Computed values

[r2SCAN] RbNaTiO3 in No. 15: optical dielectric constant calculated with r2SCAN = 3.17
[r2SCAN] Cd3Te2Se in No. 9: optical dielectric constant calculated with r2SCAN = 7.24
[r2SCAN] Rb4SBr2 in No. 141: optical dielectric constant calculated with r2SCAN = 2.71
[r2SCAN] MgBeSi2P4 in No. 82: optical dielectric constant calculated with r2SCAN = 8.33
[r2SCAN] Sr2CuGaO3S in No. 129: optical dielectric constant calculated with r2SCAN = 4.89
[r2SCAN] Ag2GeSeS2 in No. 36: optical dielectric constant calculated with r2SCAN = 7.89
[r2SCAN] wurtz-stannite AgCd2GaS4: optical dielectric constant calculated with r2SCAN = 5.72
[r2SCAN] AgMg2AlS4 in No. 121: optical dielectric constant calculated with r2SCAN = 4.46
[r2SCAN] YP3O9 (yttrium metaphosphate) in No. 9: optical dielectric constant calculated with r2SCAN = 2.43
[r2SCAN] Al5C3N in No. 194: optical dielectric constant calculated with r2SCAN = 6.52
[r2SCAN] NaInS2 in No. 122: optical dielectric constant calculated with r2SCAN = 4.19
[r2SCAN] Li2SrGeS4 in No. 121: optical dielectric constant calculated with r2SCAN = 4.54